When an O atom (bonded to 2 In, 1 Ga and 1 Zn; 3.35 Å from the defect) at an O vacancy (charge +2; the missing O was bonded to 1 In, 1 Ga and 1 Zn; nearest metals Zn at 2.0 Å, In at 2.3 Å, Ga at 2.5 Å, Zn at 3.1 Å and In at 3.3 Å) in amorphous InGaZnO4 (cooled at 270 K/ps) is calculated with r²SCAN (remark: such values missed their lab check; a learned potential made the glass; the sign means little, as η is near 1), the ¹⁷O quadrupolar coupling constant C_Q is 0.97 MHz and the asymmetry parameter of the nuclear quadrupole interaction is 0.94.